diamond cubic silicon, nearest-neighbor Al_{Si}–Va_{Si} pair, charge -1, spin 1, about D3d symmetry, nucleus: Si with 4 Si at 2.34 to 2.36 Å, 2.35 Å from the atom with the most spin, mean of 12 alike by DD-PBE0 on HSE06 geometries (remark: the ground state is unsure; the isotropic part lacks core polarization) => isotropic ²⁹Si hyperfine coupling a -1.77 MHz, axial ²⁹Si hyperfine coupling b (A∥ = a + 2b) -1.28 MHz